Simulation summary

With r2SCAN+D3(BJ), we obtain for the (0 1 0) surface of In1 Ti5 (Amm2, #38) (8.8 Å thick film) a density of states within about 0.2 eV of the Fermi level of 1.304 states/eV per atom.

Calculations on an In(Ge) center in ordered Ge1.5Si1.5N4 (R3, #146) (substitution level 1/6) with GW (G0W0@r2SCAN) yield a theoretical widest gap near the Fermi level of 3.021 eV and a theoretical gap between filled and empty levels of 0.914 eV.

With sX-LDA, we obtain for the (1 0 0) surface of Ba1 P2 Sr1 Zn1 (Cmc2_1, #36) (6.4 Å thick film) a theoretical smallest direct gap of 1.237 eV.

Calculations on As1 Er1 P1 Pd1 (P4/nmm, #129) with HISS yield a density of states within about 0.4 eV of the Fermi level of 0.503 states/eV per atom, a spin polarisation near the Fermi level of -7.88 % and a largest spin moment on one atom of 3.026 μB.

With r2SCAN+SOC, we obtain for the (1 0 0) surface of Al1 Ru3 Sc2 (Cmmm, #65) (8.7 Å thick film) a work function of 4.27 eV.

With PET-OMat-S (machine-learned potential), we obtain for Sn substituting for Pd (4-fold site) in Pd2Si (P31m) (1 in 18) a substitution energy of 2.90 eV.

With HLE17, we obtain for Fe1 O6 Ru1 Sr1 (P312, #149) (remark: doubtful) a theoretical band gap of 0.66 eV.

With HSE, we obtain for the (001) surface of ThPo2Br2 (C2/m) (13.5 Å film) (remark: doubtful: the gap is so narrow that the bands may be crossed or inverted) a theoretical band gap of 0.04 eV.